DFT results

an O vacancy with added F near the interface of amorphous SiO2 on amorphous InGaZnO4 (model 2), 5.7 Å into the amorphous SiO2 from interface 1 by HSE (remark: one site in one model; one charge is only metastable; this method missed its lab check) => +1/0 CTL referenced to the VBM of amorphous InGaZnO4 3.66 eV
C on O's site near the interface of amorphous Al2O3 on amorphous InGaZnO4, 1.2 Å into the amorphous InGaZnO4 from interface 1 by TASK (remark: one site in one model; the glass itself may hold the carrier; includes a wider rearrangement of the stack; the same calculation in HSE06 missed its lab check) => +4/0 CTL referenced to the VBM of amorphous InGaZnO4 2.23 eV
defect complex of an oxygen vacancy and an added hydrogen atom near the a-HfO2/a-InGaZnO4 heterointerface, within non-crystalline HfO2, 1.9 Å from interface no. 1 by TASK (remark: one site in one model; one charge is only metastable; the passivant doesn't stay bonded at the defect; includes a wider rearrangement of the stack; the same calculation in HSE06 missed its lab check) => +3/+1 CTL referenced to the VBM of amorphous InGaZnO4 3.00 eV